Computed values

| Compound | Space group | Case | Functional | Remark | Result | experiment |
|---|---|---|---|---|---|---|
| NdCuAl | #189 | - | r2SCAN | 4f moments left out | net moment 0.00 μB/atom | saturation moment per atom 0.6 μB (Fe2P type, printed per rare-earth atom) |
| Ba3Au4Ge4 | #71 | - | r2SCAN | - | net moment 0.00 μB/atom | - |
| Li2PbO3 (lithium metaplumbate) | #15 | - | r2SCAN | - | energy of formation -1.58 eV/atom | - |
| Hf2Zr8MnSb5(211) | #97 | - | r2SCAN | - | surface energy 1.62 J/m2 | - |
| LiZr36 | P-6m2 | no spin | r2SCAN | - | energy of formation 0.08 eV/atom | - |
| Ca2CrO4(100) | #62 | on: anion | r2SCAN+U | - | adsorption energy of H on an anion 0.28 eV | - |
| chalcopyrite ZnGeSb2 | I-42d | (110) surface | r2SCAN | on (110), nearest to Sb and Zn | energy of N2's fragments side by side in r2SCAN 2.51 eV | - |
| La3ScO6 | R-3 | - | HSE06 | - | calculated least direct gap 5.63 eV; calculated band gap with spin-orbit coupling 5.62 eV; density 5.64 g/cm³; energy above competing phases 32 meV/atom | - |